Crystal; Space group; Method; Electronic specific heat coefficient γ calculated with r2SCAN [mJ/(mol K²)]
trigonal Sr2Cu2Ga; P-3m1; r2SCAN with the coupling to phonons; 7.92
tetragonal Na2PdH5; P4/mmm; r2SCAN with the coupling to phonons; 1.46
SrPtPb; Pnma; r2SCAN with the coupling to phonons; 4.22
cubic LiPdTe; F-43m; r2SCAN with the coupling to phonons; 5.56
tetragonal Nb7Se2; I4/mmm; r2SCAN with the coupling to phonons; 25.16
hexagonal ScZrTc4; P63mc; r2SCAN with the coupling to phonons; 28.34
TiBe2B2; P-3m1; r2SCAN with the coupling to phonons; 6.93
NbRu2Zn; Fm-3m; r2SCAN with the coupling to phonons; 12.30
rhombohedral Rh3In2Se2; R-3m; r2SCAN with the coupling to phonons; 11.73
cubic LiPb3; Pm-3m; r2SCAN with the coupling to phonons; 11.28
cubic Li3MgPb4; Im-3m; r2SCAN with the coupling to phonons; 12.05
cubic HfZrTc2; Fm-3m; r2SCAN with the coupling to phonons; 10.30